DFT results

amorphous InGaZnO4 (cooled at 3 K/ps), O atom (bonded to 3 In and 1 Ga at 1.87 to 2.40 Å), defect-free, quenched sample 1
functional: r2SCAN with semicore states
remark: such values missed their lab check; a learned potential made the glass; the sign means little, as η is near 1
oxygen-17 quadrupolar coupling C_Q: 2.10 MHz